First-principles data

## N_3≡Mg configuration, Mg substituting for the dangling-bond Ga, near the interface of Si3N4 on the polar GaN faces, d = 0.6 Å into GaN, interface 1: Ga-polar GaN(0001)/Si3N4
TASK results
remark: one site in one model; the defect moves or rebonds away from this site; the same calculation in HSE06 missed its lab check
0/-2 CTL relative to the GaN VBM: 2.84 eV

## the reaction CH3CH(CH3)OH* → CH3CH(CH2)OH* + H* on Rh(111) precovered with 9.9 F per nm², 1.01 nm² cell
harmonic transition-state theory on optB88-vdW//rev-vdW-DF2 results
remark: the same calculation in rev-vdW-DF2 missed its lab check on clean surfaces' barriers; any barrier to entering the layer is left out; may be too fast, as any rise to the separated fragments isn't counted
base-10 logarithm of the reaction probability per incident gas molecule at 300 °C, if not blocked by the layer: 0.0

## amorphous Ga-Zn oxide (Ga:Zn = 1:2), O atom (bonded to 1 Ga and 2 Zn; 3.75 Å from the defect) at an O vacancy (charge +2; the missing O was bonded to 4 Zn; nearest metals Zn at 2.4 Å, Zn at 2.5 Å, Zn at 2.7 Å, Zn at 2.8 Å and Zn at 3.2 Å)
HSE06 on r2SCAN geometries results
remark: such values missed their lab check; a learned potential made the glass
NQCC C_Q for ¹⁷O: 5.45 MHz

## zircon-type HfO4Si, vanadium replacing hafnium, in the q = +1 charge state
DFT (r2SCAN) results
remark: such values missed their lab check; the frozen core may make Si's shifts 10 to 20% too large
initial-state Si 2p core-level binding-energy shift relative to the perfect crystal, averaged over 2 atoms 3.0 Å from the defect center: 0.38 eV
initial-state Si 2p core-level binding-energy shift relative to the perfect crystal, averaged over 4 atoms 3.5 Å from the defect center: 0.51 eV

## CN4Si2 (Aea2, orthorhombic), point defect Ni(Si)
DFT (r2SCAN) results
remark: this charge state isn't settled
nickel Bader net charge at a total defect charge of +2: 1.32 e
nickel Bader net charge at a total defect charge of +1: 1.33 e
nickel Bader net charge at a total defect charge of 0: 1.34 e

## In-Ga-O in the amorphous phase (In:Ga at. ratio 2:1), O atom (neighbours Ga at 1.91 Å (which has 6 O), In at 2.06 Å (5 O), In at 2.12 Å (6 O)), non-defective cell, melt-quench realization 5
HSE06 ΔSCF on r2SCAN geometries results
remark: not checked against measurements; a learned potential made the glass
oxygen 1s core-level binding energy minus its mean value in the film without defects: -0.50 eV

## amorphous InGaZnO4 with a surface OH density of 6.9 nm⁻², band of the symmetric C-H stretch of CH2 bonded to C and N (2 modes per cell) at the reacting site before the step O-SiH2(NEt2)* + H2O → O-SiH2(OH)* + HNEt2 (earlier: SiH2(NEt2)2 binds at O-H and loses NEt2 as HNEt2), 1.2 nm² supercell
DFT (PBEsol) results
remark: not checked against measurements; one small patch, and a learned potential made the glass
IR intensity per cell from the dynamic dipole normal to the surface: 41 km/mol

## gas-phase dissociation Ni(OH)(dmap) → Ni(dmap) + OH, dmap: 1-dimethylamino-2-propoxo
B2GP-PLYP-D3(BJ)//ωB97X-D3(BJ) results
remark: not checked against measurements; spin-contaminated; an electronic state is unsure
bond strength (BDE, 0 K): 4.80 eV